DFT results

When trigonal GdO16RbSn12Sr2 (P3) is calculated with r2SCANh, the E_form is -1.77 eV per atom.